Calculated properties

Calculations on a neutral missing carbon atom (next to 6 Hf) in TaHf₂C₃ (space group P-3m1, #164) (24-atom cell) with PBEsol yield a mean outward shift of the defect site's first shell of neighbours of 0.070 Å and a largest shift of a host atom of 0.072 Å. With PBE, we obtain for a neutral S vacancy in Li8SeS3 (space group Pm-3m) (48-atom cell) a mean outward shift of the defect site's first shell of neighbours of 0.017 Å and a largest shift of a host atom of 0.019 Å.